We ran DFT-PBE on a two-dimensional crystal of vanadium diselenide (+3% uniaxial strain along the shortest lattice vector, other dimensions fixed) and found that its electronic density of states near the Fermi level (within about 0.2 eV) is 0.484 states/eV per atom, its spin polarisation in the vicinity of the Fermi level is 2.11 %, its maximum site-projected spin moment is 0.848 μB, its elastic strain energy is 5.023 meV per atom and its 2D uniaxial stress σ (positive in tension) is 1.742 N/m.
We ran PET-OMat-S (machine-learned potential) on InBSb2 (space group P3m1, #156) and found that its elastic stiffness constant C44 is 17.28 GPa, its isotropic Poisson ratio (VRH) is 0.348, its theoretical Vickers hardness (Hv, empirical model) is 2.323 GPa, its polycrystalline longitudinal sound velocity is 3.339 km/s, its transverse elastic wave velocity in the polycrystal is 1.612 km/s and its ΘD (elastic) is 182.3 K.
When A-lanthanum oxide is calculated with PET-OMat-S (machine-learned potential), the G_VRH is 36.19 GPa, the modulus of elasticity (Hill average) is 98.14 GPa, the elastic stiffness constant C11 is 196.7 GPa, the elastic stiffness constant C12 is 118.0 GPa, the elastic stiffness constant C13 is 78.75 GPa and the elastic stiffness constant C33 is 125.5 GPa.
When TaWGe2 (space group P4/mmm, #123) is calculated with DFT-PBE, the softest optical mode frequency at q = 0 (negative if unstable) is -91.17 cm-1.